DFT results

SevenNet-0 (machine-learned potential) run on Mg3ZnO4 (C2/m), neutral zinc on the magnesium site (site 2 of 3), 32-atom cell, from the pure elements finished: defect formation enthalpy ΔHf = 2.56 eV